Simulation summary

BaPt4Ag in F-43m
functional: PET-OMat-S (machine-learned potential)
lowest optical phonon frequency at Γ (imaginary shown as negative): 45.12 cm⁻¹

SnZrVS₆ in P3m1, No. 156
functional: PET-OMat-S+D3(BJ) (machine-learned potential)
lowest optical phonon frequency at Γ (imaginary shown as negative): 27.73 cm⁻¹

La₄Au₃Ga in Pmm2, No. 25
functional: DFT-PBEsol
lowest optical phonon frequency at Γ (imaginary shown as negative): 14.65 cm⁻¹

Fe₂Co₃MnNi₂ in Cmmm, No. 65
functional: DFT (LDA)
remark: not the ground state; doubtful
lowest optical phonon frequency at Γ (imaginary shown as negative): 166.3 cm⁻¹

CdPbO3 in R-3
functional: SevenNet-0 (machine-learned potential)
lowest optical phonon frequency at Γ (imaginary shown as negative): 79.46 cm⁻¹

ordered AlAs₀.₂₅Sb₀.₇₅ in R3m, No. 160
functional: SevenNet-l3i5 (machine-learned potential)
lowest optical phonon frequency at Γ (imaginary shown as negative): 39.18 cm⁻¹

ordered Ba₀.₅Sr₀.₅Co₂C₂ in I422, No. 97
functional: DFT-PBEsol
lowest optical phonon frequency at Γ (imaginary shown as negative): -299.4 cm⁻¹

Y₃Ga₂Al₂N₇ in R3m, No. 160
functional: PET-OMat-S (machine-learned potential)
lowest optical phonon frequency at Γ (imaginary shown as negative): -163.5 cm⁻¹

K₅AgO₂Se in P4/mmm, No. 123
functional: PET-MAD-S 1.6 (machine-learned potential)
lowest optical phonon frequency at Γ (imaginary shown as negative): 55.65 cm⁻¹

C₃H₅NSe₂ in P1̄, No. 2
functional: r²SCAN+D3(BJ)
lowest optical phonon frequency at Γ (imaginary shown as negative): 31.51 cm⁻¹

K₂WF₆ in P6̄2m, No. 189
functional: DFT-PBEsol
lowest optical phonon frequency at Γ (imaginary shown as negative): -287.5 cm⁻¹

CdTiGa₂ in P4/mmm, No. 123
functional: DFT-HSE06
lowest optical phonon frequency at Γ (imaginary shown as negative): 115.5 cm⁻¹